First-principles data

Calculations on a Cl atom (bonded to Mo, and to Ti of the surface; Cl-Mo 2.37 Å, Cl-surface Ti 2.55 Å) of intact adsorbed MoOCl4 on O-terminated TiN(111) (1 ML of O on the sites of the next N layer, with H on one third of the O atoms) (1.08 nm⁻² coverage) with r2SCAN ΔSCF on r2SCAN+rVV10 geometries (remark: its lab check passed, but had no case like this; an idealized termination; a bond of the surface opens) yield a core-level Cl 2p3/2 binding energy (from the Fermi level, calibrated to one measured line) of 198.94 eV.

With PBEsol ΔSCF on r2SCAN+rVV10 geometries, we obtain for a Cl atom (in Cl3Ti; bonded to Ti; Cl-Ti 2.17 Å) of reacted TiCl4 (split into Cl3Ti (on Al and O) and Cl (on Al)) on clean surface of Al₂O₃ in the amorphous phase (0.90 nm⁻² coverage) (remark: its lab check passed, but had no case like this; one small patch, and a learned potential made the glass; other products may be lower) a core-level Cl 2p3/2 binding energy (from the vacuum level of the adsorbate-free surface, calibrated to one measured line) of 205.25 eV.

Calculations on a Cl atom (in Cl3Si; bonded to Si) of reacted SiCl4 (split into Cl3Si (on Si and Ti) and Cl (on Ti)) on bare (001) surface of C54-TiSi₂ (0.64 nm⁻² coverage) with RPBE ΔSCF on r2SCAN+rVV10 geometries (remark: its lab check passed, but had no case like this; the thin slab distorts; the surface is metastable, as it has a lower form; other products may be lower) yield a core-level Cl 2p3/2 binding energy (from the Fermi level, calibrated to one measured line) of 199.96 eV.

Calculations on a Cl atom (bonded to Si, and to Ir of the surface; one of 3 alike) of intact adsorbed SiCl4 on bare Ir(111) (coverage 0.98 per nm²) with RPBE ΔSCF on r2SCAN+rVV10 geometries (remark: its lab check passed, but had no case like this; at best metastable, as a reacted form is lower) yield a core-level Cl 2p3/2 binding energy (from the Fermi level, calibrated to one measured line) of 198.38 eV.

Calculations on a Cl atom (bonded to Hf of the surface; accepting an H bond from O) of reacted SiH3Cl (split into SiH3 (on Hf and O) and Cl (on Hf)) on hydroxylated monoclinic HfO₂(1̄11) surface (2.3 terminal OH/nm², 2.3 bridging OH/nm²) (0.76 nm⁻² coverage) with HSE06 ΔSCF on r2SCAN+rVV10 geometries (remark: its lab check passed, but had no case like this; other products may be lower) yield a core-level Cl 2p3/2 binding energy (from the vacuum level of the adsorbate-free surface, calibrated to one measured line) of 202.77 eV.

With r2SCAN ΔSCF on r2SCAN+rVV10 geometries, we obtain for a Cl atom (bonded to Si of the surface) of reacted SiH2Cl2 (split into ClH2Si (on N and Si) and Cl (on Si)) on adsorbate-free β-Si₃N₄(0001) (0.67 nm⁻² coverage) (remark: its lab check passed, but had no case like this; the surface is metastable, as it has a lower form; other products may be lower) a core-level Cl 2p3/2 binding energy (from the vacuum level of the adsorbate-free surface, calibrated to one measured line) of 205.15 eV.

Calculations on a Cl atom (bonded to Hf; Cl-Hf 2.32 Å; one of 2 alike) of intact adsorbed HfCl4 on am-SiO₂ with a surface concentration of 4.1 Si-CH₃ moieties per nm² (0.69 nm⁻² coverage) with HSE06 ΔSCF on r2SCAN+rVV10 geometries (remark: its lab check passed, but had no case like this; one small patch, and a learned potential made the glass; at best metastable, as a reacted form is lower) yield a core-level Cl 2p3/2 binding energy (from the vacuum level of the adsorbate-free surface, calibrated to one measured line) of 203.67 eV.

With r2SCAN ΔSCF on r2SCAN+rVV10 geometries, we obtain for a Cl atom (bonded to Nb, and to Ru of the surface; one of 4 alike) of intact adsorbed NbCl5 on bare, unpassivated (110) RuAl (1.00 nm⁻² coverage) (remark: its lab check passed, but had no case like this; at best metastable, as a reacted form is lower) a core-level Cl 2p3/2 binding energy (from the Fermi level, calibrated to one measured line) of 198.54 eV.

With HSE06 ΔSCF on r2SCAN+rVV10 geometries, we obtain for a Cl atom (in ClMoO2; bonded to Mo) of the adsorbed product of the step O-H* + MoO2Cl2 → O-MoO2Cl* + HCl on (2×1)-reconstructed Si(100) surface with one Si–OH and one Si–H per dimer, all Si–OH on the same side of the row (0.85 nm⁻² coverage) (remark: its lab check passed, but had no case like this; the product may have lower forms; less sure, as electrons probably drifted into a level that the hole pulls down) a core-level Cl 2p3/2 binding energy (from the vacuum level of the adsorbate-free surface, calibrated to one measured line) of 204.14 eV.

With HSE06 ΔSCF on r2SCAN+rVV10 geometries, we obtain for a Cl atom (in Cl3Hf; bonded to Hf, and to Zr of the surface; accepting an H bond from O) of the adsorbed product of the step O-H* + HfCl4 → O-HfCl3* + HCl on surface-hydroxylated m-ZrO₂(1̄11) (4.5 OH_br/nm²) (0.75 nm⁻² coverage) (remark: its lab check passed, but had no case like this; the product may have lower forms) a core-level Cl 2p3/2 binding energy (from the vacuum level of the adsorbate-free surface, calibrated to one measured line) of 203.48 eV.

Calculations on a Cl atom (in Cl3MoO; bonded to Mo, and to 2 Cu of the surface) of the adsorbed product of the step MoOCl4 → MoOCl3* + Cl* on clean Cu(111) surface (1.14 nm⁻² coverage) with r2SCAN ΔSCF on r2SCAN+rVV10 geometries (remark: its lab check passed, but had no case like this; may be in another magnetic state; the product may have lower forms) yield a core-level Cl 2p3/2 binding energy (from the Fermi level, calibrated to one measured line) of 198.39 eV.

Calculations on a Cl atom (bonded to Si; one of 2 alike) of intact adsorbed SiCl2 on bare, unpassivated (110) NiAl (1.08 nm⁻² coverage) with r2SCAN ΔSCF on r2SCAN+rVV10 geometries (remark: its lab check passed, but had no case like this) yield a core-level Cl 2p3/2 binding energy (from the Fermi level, calibrated to one measured line) of 198.90 eV.

Calculations on a Cl atom (in ClMoO; bonded to Mo, and to Mo of the surface) of reacted MoOCl4 (split into ClMoO (on Mo) and 3 × Cl (on Mo)) on clean Mo(110) surface (0.89 nm⁻² coverage) with r2SCAN ΔSCF on r2SCAN+rVV10 geometries (remark: its lab check passed, but had no case like this; other products may be lower) yield a core-level Cl 2p3/2 binding energy (from the Fermi level, calibrated to one measured line) of 198.84 eV.

With RPBE ΔSCF on r2SCAN+rVV10 geometries, we obtain for a Cl atom (bonded to Si) of intact adsorbed SiCl4 on pristine (010) facet of Pnma NiSi (smallest lattice constant b) (0.89 nm⁻² coverage) (remark: its lab check passed, but had no case like this; the thin slab distorts; the surface is metastable, as it has a lower form; at best metastable, as a reacted form is lower; a charge-transfer final state, so the main line may lie higher) a core-level Cl 2p3/2 binding energy (from the Fermi level, calibrated to one measured line) of 199.51 eV.

With RPBE ΔSCF on r2SCAN+rVV10 geometries, we obtain for a Cl atom (bonded to Si and Co of the surface) of reacted SiMe2Cl2 (split into C2H6ClSi (on Co) and Cl (on Co and Si)) on bare CoSi2(111), ending in a Si-Co-Si trilayer (coverage 0.91 per nm²) (remark: its lab check passed, but had no case like this; other products may be lower) a core-level Cl 2p3/2 binding energy (from the Fermi level, calibrated to one measured line) of 198.84 eV.

With RPBE ΔSCF on r2SCAN+rVV10 geometries, we obtain for a Cl atom (bonded to In, and to Ru of the surface; one of 2 alike) of intact adsorbed InCl3 on Ru(0001), with a quarter layer of O in hcp hollows (2×2) (coverage 0.99 per nm²) (remark: its lab check passed, but had no case like this; partly dissociated, with a bond stretched by over 18%; at best metastable, as a reacted form is lower) a core-level Cl 2p3/2 binding energy (from the Fermi level, calibrated to one measured line) of 197.59 eV.

Calculations on a Cl atom (in BCl2; bonded to B) of reacted BCl3 (split into BCl2 (on Al and N) and Cl (on Al)) on bare, unpassivated (101̄0) AlN (1.08 nm⁻² coverage) with r2SCAN ΔSCF on r2SCAN+rVV10 geometries (remark: its lab check passed, but had no case like this; other products may be lower) yield a core-level Cl 2p3/2 binding energy (from the vacuum level of the adsorbate-free surface, calibrated to one measured line) of 206.27 eV.

Calculations on a Cl atom (in Cl5Si2; bonded to Si, and to Zn of the surface) of reacted Si2Cl6 (split into Cl5Si2 (on O and Zn) and Cl (on Ga)) on clean surface of InGaZnO₄ in the amorphous phase (0.86 nm⁻² coverage) with HSE06 ΔSCF on r2SCAN+rVV10 geometries (remark: its lab check passed, but had no case like this; one small patch, and a learned potential made the glass; other products may be lower) yield a core-level Cl 2p3/2 binding energy (from the vacuum level of the adsorbate-free surface, calibrated to one measured line) of 206.43 eV.

Calculations on a Cl atom (bonded to 3 W of the surface) of reacted ClF3 (split into Cl (on W) and 3 × F (on W)) on bare W(110) (coverage 0.88 per nm²) with RPBE ΔSCF on r2SCAN+rVV10 geometries (remark: its lab check passed, but had no case like this; other products may be lower) yield a core-level Cl 2p3/2 binding energy (from the Fermi level, calibrated to one measured line) of 199.67 eV.

With r2SCAN ΔSCF, we obtain for an added Cl atom (bonded to 1 Ti at 2.42 Å and 2 Hf at 2.76 to 2.99 Å; 2.3 Å into the amorphous HfO2 from the electrode's outer plane) at Cl on O's site (2.3 Å into the amorphous HfO2 from the electrode's outer plane) in a stack of TiN(001)–amorphous HfO₂–TiN(001) junction with O added at an areal density of 5.2 nm⁻² (remark: atoms' shifts narrowly missed their lab check; one small model of the interface; the stack has a lower, rebuilt form; the oxide's binding energies are probably too high) a core-level Cl 2p3/2 binding energy (from the Fermi level, calibrated to one measured line) of 198.43 eV.

With PBEsol ΔSCF on r2SCAN+rVV10 geometries, we obtain for a Cl atom (bonded to 3 Rh of the surface) of reacted SiMe3Cl (split into C2H6Si (on Rh), CH3 (on Rh) and Cl (on Rh)) on clean Rh(111) surface (1.01 nm⁻² coverage) (remark: its lab check passed, but had no case like this; other products may be lower) a core-level Cl 2p3/2 binding energy (from the Fermi level, calibrated to one measured line) of 198.69 eV.